HSE06 on r2SCAN geometries gives an O atom (bonded to 1 In and 2 Ga; to 2 In and 2 Ga without the defect; 3.88 Å from the defect) at an O vacancy holding one H (charge -1; as H on metal; the missing O was bonded to 1 In, 1 Ga and 2 Zn; nearest metals Ga at 1.9 Å, Zn at 2.4 Å, Zn at 2.5 Å, In at 2.9 Å and Ga at 3.4 Å) in a-InGaZnO4 (cooling rate 270 K/ps) (remark: such values missed their lab check; a learned potential made the glass; it may ionize in a larger cell; metals trap two of the electrons, and in HSE06 such forms are almost never as stable as charge +1) a C_Q(¹⁷O) of 4.79 MHz.